Crystal & Functional & Remark & Impurity segregation energy, E(this site) − E(same site type 5.7 Å deep) [eV] \\
\hline
one tantalum atom incorporated on the aluminum sublattice in the outermost plane of the aluminum-terminated (100) face of NiAl & rev-vdW-DF2 & this method missed its lab check on pure metals & 0.14 \\